DFT (r2SCAN) predicts that RuSn on amorphous SiO2 (remark: a learned potential made the glass) has an effective work function of 4.37 eV, a work function of the parted electrode of 4.43 eV and a unrelaxed work of separation of 0.043 J/m².
DFT (r2SCAN) predicts that the a-SiO2/Sn3Pb interface (remark: a learned potential made the glass) has an effective work function of 4.11 eV, a work function of the parted electrode of 4.04 eV and a unrelaxed work of separation of 0.094 J/m².
DFT (r2SCAN) predicts that the a-Al2O3/Sn3Hf interface (remark: a learned potential made the glass; this method failed a lab check: effective work function on HfO₂) has an effective work function of 4.29 eV.
DFT (r2SCAN) gives the a-SiO2/AgPt interface (remark: a learned potential made the glass) an effective work function of 4.07 eV, a work function of the parted electrode of 4.25 eV and a unrelaxed work of separation of 0.291 J/m².
DFT (r2SCAN) gives the a-Al2O3/InTi interface (remark: a learned potential made the glass; this method failed a lab check: effective work function on HfO₂) an effective work function of 4.00 eV.
DFT (r2SCAN) predicts that the a-SiO2/Ti3Sr interface (remark: a learned potential made the glass) has an effective work function of 2.65 eV, a work function of the parted electrode of 2.46 eV and a unrelaxed work of separation of 2.60 J/m².
DFT (r2SCAN) predicts that Pt3Rh on amorphous ZrO2 (remark: a learned potential made the glass; this method failed a lab check: effective work function on HfO₂) has an effective work function of 5.11 eV.
DFT (r2SCAN) predicts that the a-ZrO2/Ir3Ta interface (remark: a learned potential made the glass; this method failed a lab check: effective work function on HfO₂) has an effective work function of 4.51 eV.
DFT (r2SCAN) gives the a-ZrO2/Zn3Ta interface (remark: a learned potential made the glass; this method failed a lab check: effective work function on HfO₂) an effective work function of 3.92 eV.
DFT (r2SCAN) predicts that the a-Al2O3/W3Os interface (remark: a learned potential made the glass; this method failed a lab check: effective work function on HfO₂) has an effective work function of 4.17 eV.
DFT (r2SCAN) predicts that the a-Al2O3/CdRu interface (remark: a learned potential made the glass; this method failed a lab check: effective work function on HfO₂) has an effective work function of 3.90 eV.
DFT (r2SCAN) gives the a-HfO2/BeTa interface (remark: a learned potential made the glass; this method failed a lab check: effective work function on HfO₂) an effective work function of 3.68 eV.